Simulation summary

formula; space group; case; method; remark; Arrhenius formation energy at 300 °C at exact stoichiometry [eV]; apparent defect formation energy at 300 °C, 0.2 at.% excess Al [eV]; apparent defect formation energy at 300 °C, 0.2 at.% excess Pt [eV]
PtAl2; Fm-3m; native Pt interstitial (Pt_i), most favourable hollow-site position identified, excluding dumbbell configurations; PBEsol + dilute-defect thermodynamics; not checked against measurements; 0.36; 1.08; 0.00